Calculated properties

DFT-HSE06 run on SiO2 on Si(001) under 1.5% biaxial tension, Si dangling bond (backed by three Si, a model of the Pb1 centre) near the interface, 1.1 Å into the Si from interface 1 (remark: one site in one model; shallow levels aren't counted) finished: charge state of lowest formation energy with E_F at the silicon valence band edge = 1 e, stable charge state at the Si CBM = 0.00 e
DFT-HSE06 run on H interstitial close to the Si(001)/Si4O5N2 interface, 0.9 Å deep in the Si from interface 1, bonds to 1 N at charge +1 vs. 1 Si at charge -1 (remark: one site in one model; shallow levels aren't counted; its depth differs with its charge) finished: charge state of lowest formation energy with E_F at the silicon valence band edge = 1 e, stable charge state at the Si CBM = -1 e